Computed values

crystal, space group, case, method, remark, result
amorphous SiO2 with 4.1 OH groups/nm², -, "O atom (in a molecule with no bond to the surface; bonded to H and C; accepting 2 H bonds from O, donating an H bond to O) of intact adsorbed tBuOH, surface concentration Γ = 0.69 nm⁻²", PBEsol ΔSCF on r²SCAN+rVV10 geometries, "not checked against measurements; one small patch, and a learned potential made the glass; the surface is metastable, as it has a lower form", core-level O 1s binding-energy shift (relative to O bonded to H and C in gaseous tBuOH) 0.40 eV
added oxygen atom in amorphous Ni50Ta50, -, "in one cell, at the highest saddle of the easiest endless path, with nearby atoms Ni 1.88, Ta 2.05, Ta 2.07, Ta 2.15, Ta 2.59 Å away, without zero-point energy", r²SCAN, not checked against measurements; for H in metallic glasses such barriers are mostly above the measured ones; a learned potential made the glass, "activation energy of permeation (per atom, from triplet O2 gas) -1.89 eV; activation energy of diffusion 2.06 eV"
bare Ti(0001), -, "ordered monolayer of the phosphonic acid C8H19O3P (R-PO(OH)2 → RPO3H* + ½ H2, R = octyl)", optB88-vdW on rev-vdW-DF2 geometries, "this kind of calculation missed its lab check; r2SCAN+rVV10's magnetism here may be an artefact; at one density or more, without spin, though the layer may be magnetic; at one density or more, a packing with broken molecules is lower, so the layer may not last; at one density or more, a packing that reacted further is lower, so the layer may not last", "packing density with the lowest energy per molecule (out of 3.37, 3.85 and 4.49) 4.49 molecules/nm²"
migration of oxygen in the plane of the coincidence interface between Ir(111) and the N-terminated (111) face of TiN, -, "coincidence-site match of 16:13 surface cells, θ = 13.9°, TiN strain 0.8%, 0.8%", r²SCAN, this method missed its lab check; an idealized interface, energy of the substitutional O above the most stable state of O there 0.82 eV
oxygen vacancy with incorporated hydrogen near the interface between amorphous ZrO2 and the amorphous Al2O3 beneath it, -, "z = 5.2 Å into amorphous Al2O3, with z = 0 at interface 1", HISS, one site in one model; a metastable level in HSE06; the passivant doesn't stay bonded at the defect; a nearby site is lower; a lower state of another sort isn't counted; includes a wider rearrangement of the stack; its depth differs with its charge; the same calculation in HSE06 missed its lab check, transition level above valence band of amorphous ZrO2 (+3/+2) 5.29 eV
oxygen vacancy near the a-La2O3/a-SiO2 interface, -, "2-coordinated site (all Si) in a-SiO2, 1.6 Å away from interface 1, EF at the top of the a-La2O3 valence band, μ set by molecular O2", HISS, one site in one model; the defect moves or rebonds away from this site; not converged with the cell's size; not checked against measurements, formation energy (charge +2) -0.10 eV
aqueous cleavage of the Ge-H bond of GeH3-H by F⁻ with NH4⁺, -, "explicit solvation by 3 extra waters, 1 molar etchant in preassociated form, direct channel, not via an adduct", r²SCAN-D4/SMD//B3LYP-D4, this method missed its lab check; the change with temperature is unreliable; ωB97M-V's barriers for Ge and SiGe are far above those from measured etch rates, "log10 of the Eyring rate per bond in s⁻¹ (80 °C, 1 mol/L of preassociated etchant) -8.2"
gaseous InCl(OH), -, name: chloro(hydroxo)indium, binary-encounter-Bethe (BEB) theory on Hartree-Fock orbitals with an ωB97M-V threshold, this method missed its lab check, peak total electron-impact ionization cross section 8.74 Å²
non-crystalline InGaZnO4 formed by cooling at 3 kelvin per picosecond, -, "24 Zn atoms, melt-quench model no. 6, without defects", r²SCAN, not checked against measurements; a learned potential made the glass, "mean initial-state Zn 1s binding-energy shift (of the 16 bonded to 4 O, relative to the mean of all) 0.00 eV; mean initial-state Zn 1s binding-energy shift (of the 7 bonded to 5 O, relative to the mean of all) -0.12 eV"
β-gallium sesquioxide, "C2/m, No. 12", "substitutional Zr on the Ga site next to a native O interstitial, charge 0, spin 1/2, on the Ga site with 6 O at a mean 2.00 Å, about C1 symmetry, nucleus: Ga with 4 O at 1.83 to 1.89 Å, 2.38 Å from the atom with the most spin", HSE, this charge is never the stable one; the isotropic part lacks core polarization, isotropic ⁶⁹Ga hyperfine coupling a -42.3 MHz; axial ⁶⁹Ga hyperfine coupling b (A∥ = a + 2b) -1.18 MHz
monoclinic zirconium(IV) oxide, "P21/c, No. 14", "substitutional Ge on the Zr site next to substitutional Ge on the Zr site, q = +1, S = 1/2, approximately Ci symmetry", HSE, -, net spin on all the Ge atoms -0.02 electrons; net spin on all the O atoms 1.03 electrons; net spin on all the Zr atoms -0.01 electrons
interstitial C at the metastable form of the coincidence interface of Si-terminated NiSi2(111) with N-terminated TiN(111), -, "1 solute per 0.88 nm², 7:12 surface unit cell match, twist angle 10.9°, TiN strain -2.8% and -2.8%", r²SCAN, "this method missed its lab check; an idealized interface, with no sites tried inside the TiN; the clean interface may be only metastable; the fracture surfaces are metastable; the conductor would break within itself first", Rice-Wang change in the work of separation per solute atom (negative if embrittling) (solute on the NiSi2 fracture surface) -0.01 eV; change in the work of separation per area (solute on the NiSi2 fracture surface) 0.00 J/m²
copper dialuminide, "I4/mcm, No. 140", "(001) surface, C16 structure, 16.8 Å slab, relaxed in the 1×1 cell, cut between atomic planes 1.20 Å apart, with Cu outermost on one side and Al on the other, on the side cut with Al outermost, for the Al atom 2.22 Å below the outermost atom", r²SCAN, -, outward displacement from the bulk site -0.06 Å; lateral displacement from the bulk site 0.01 Å; Bader charge 1.03 e; shortest Al-Cu distance 2.538 Å
a-SiO2 on a-InGaZnO4, -, O atom (bonded to 3 Si at 1.74 to 1.77 Å; 4.5 Å from the defect's centre; 5.7 Å into the amorphous SiO2 from the interface) at an O vacancy (charge +2; 3.2 Å into the amorphous SiO2 from the interface) in a stack, PBEsol ΔSCF on HSE06 geometries, atoms' shifts narrowly missed their lab check; one small model of the interface; includes a wider rearrangement of the stack; atoms move off their sites, final-state (screening) part of the O 1s shift (relative to the same atom without the defect) -0.29 eV
"OH-terminated m-HfO2(-111) (terminal OH: 2.3 nm⁻², bridging OH: 2.3 nm⁻²)", -, "C atom (in C4H12N2Zr; bonded to 3 H and N; one of 4 alike) of the adsorbed product of the step O-H* + O-Zr(NMe2)3* → (O)2Zr(NMe2)2* + HNMe2 (earlier: Zr(NMe2)4 binds at O-H and loses NMe2 as HNMe2), surface concentration Γ = 0.76 nm⁻²", r²SCAN ΔSCF on r²SCAN+rVV10 geometries, "its lab check passed, but had no case like this; the product may have lower forms", "core-level C 1s binding energy (from the vacuum level of the adsorbate-free surface, calibrated to one measured line) 290.49 eV"
amorphous Ta3N5 network, -, "reaction Ta-N + H2 → Ta-H + H-N of one molecule with one Ta-N bond, at one 2.2 Å bond picked for a low transition state, with the attacked Ta bonded to 6 N, and the leaving N to 4 Ta at angles of 96°, 98° and 160° to the bond, with the molecule beside it, before it reacts", r²SCAN+rVV10, a learned potential made the glass, distance from the attacked Ta to the leaving N 2.22 Å; distance from the attacked Ta to the molecule's attacking H 3.24 Å; distance from the molecule's attacking H to the transferred H 0.77 Å; distance from the leaving N to the transferred H 2.09 Å